DFT results

r²SCAN gives the (010) surface of NbCuTe2 (space group P21/m) (5.7 Å film) a surface formation energy of 0.48 J/m^2. LDA predicts that Se substituting for S (site 2 of 2) in Ag2Al2S3Te (space group C2) (16.7% Se) has a computed maximum bandgap in the neighbourhood of the Fermi energy of 1.305 eV and a computed HOMO-LUMO gap of 1.305 eV. PBEsol+DMFT gives the point defect Nb(V) (next to 6 Se) in Hf3 Se9 Te1 V2 (space group P3m1) (substitution level 1/6) a maximum long-time d-shell magnetic moment in the paramagnetic phase of 1.493 Bohr magnetons and a maximum short-time (τ = 0) d-shell moment of 2.203 Bohr magnetons. HSE predicts that the point defect Cu(Mg) (site 2 of 2) in ordered Mg₀.₅Hg₀.₅S (space group Cm) (substitution level 1/8) has an energy of substitution of 3.23 eV.